Compound, Space group, Case, Method, Average electron effective mass [m_0]
ordered Na0.25Li0.75O, P-1, P-1 order with 56% unlike pairs, r²SCAN, 1.03
GeIn2MgO5, P3m1, -, HSE, 0.27